Q: What does r2SCAN meta-GGA give for an O atom (bonded to 1 In, 2 Ga and 1 Zn; 3.63 Å from the defect) at interstitial H (charge -1; as a hydroxyl; nearest metals Zn at 2.4 Å, Ga at 2.7 Å, In at 2.8 Å, In at 2.9 Å and Zn at 3.3 Å) in InGaZnO4 (amorphous) (remark: not checked against measurements; a learned potential made the glass; metals trap two of the electrons, and in HSE06 such forms are almost never as stable as charge +1; includes a lasting rearrangement of the glass; without the cell's charged background, about 0.2 eV higher per unit of positive charge; with the core hole its sign may differ)?
A: The initial-state O 1s binding energy relative to the average for oxygen in the defect-free film is 0.88 eV and the O 1s binding energy shift in the initial-state approximation, relative to the same atom without the defect is 0.08 eV.